* RbGeBr3 (rubidium germanium bromide) (R-3): HSE06 theoretical bandgap 4.04 eV; vs observed: RbGeBr3 (perovskite): band gap = 2.74 eV
* CdAgTlSe2 (P2/m): r²SCAN+rVV10 ρ_calc 7.33 g/cm^3, signed distance to the hull of all other phases (positive above) 32 meV/atom, E_coh per atom 2.89 eV atom⁻¹